Q: What does r²SCAN+U give for NiP3O9 in P-1?
A: The average volume per atom is 12.3 Å³ per atom.

Q: What does r²SCAN+U give for NiCuKF6 in Ima2?
A: The average volume per atom is 14.4 Å³ per atom.

Q: What does DFT-r2SCAN give for PuCa3S4 in P4/mmm?
A: The average volume per atom is 23.1 Å³ per atom.

Q: What does DFT-r2SCAN give for ThH2S3O12 in P-1?
A: The average volume per atom is 12.6 Å³ per atom.

Q: What does DFT-r2SCAN give for V6Fe5Ru in Immm?
A: The average volume per atom is 12.7 Å³ per atom.

Q: What does r²SCAN+U give for WMnO3 in R-3?
A: The average volume per atom is 11.8 Å³ per atom.

Task: estimate the r²SCAN+rVV10 result for Ba3ScP3 in P21/c.
Answer: average volume per atom 32.7 Å³ per atom

Q: What does r²SCAN+rVV10 give for W2TeSe2S in P3m1?
A: The average volume per atom is 21.1 Å³ per atom.